DFT results

r2SCAN on HSE06 geometries run on c-In2O3, Sn-vacancy pair (Sn(In)–V(In)), charge -1, spin 1/2, on the In site with 6 O at a mean 2.18 Å and the In site with 6 O at a mean 2.19 Å, about C1 symmetry, nucleus: In with 6 O at 2.11 to 2.24 Å, 2.23 Å from the atom with the most spin (remark: this charge is never the stable one) finished: quadrupole coupling eQVzz/h of ¹¹⁵In = 138 MHz, net spin on the atom (in its Voronoi cell) = -0.006 electrons
PBEsol on HSE06 geometries run on ZnGaInO4 (#10), Si-vacancy pair (Si(Ga)–V(In)), Ga and Zn ordered in rows, charge -1, spin 1/2, on the In site with 6 O at a mean 2.19 Å, about C1 symmetry, nucleus: In with 6 O at 2.09 to 2.26 Å, 2.24 Å from the atom with the most spin finished: quadrupole coupling eQVzz/h of ¹¹⁵In = 133 MHz, net spin on the atom (in its Voronoi cell) = -0.005 electrons